Calculated properties

| Crystal | Symmetry | Theory | Number of electrons in occupied 5d states per Gd atom | Occupied Gd 5d band centre relative to EF [eV] | Number of electrons in occupied 4f states per Gd atom | Occupied Gd 4f band centre relative to EF [eV] | Number of electrons in occupied 3d states per Ni atom | Occupied Ni 3d band centre relative to EF [eV] |
|---|---|---|---|---|---|---|---|---|
| GdNi12B6 | Cmc21 | DFT (r2SCAN) | 2.0 | -3.09 | 7.1 | -5.45 | 8.8 | -2.43 |